monoclinic TaSn₂Se₆ (C2/m)
functional: GGA-PBEsol
remark: doubtful: it includes the strain energy of another functional's geometry
ΔE_f: -0.42 eV per atom

monoclinic La₂CuP₂O (C2/m)
functional: GGA-PBEsol
ΔE_f: -1.80 eV per atom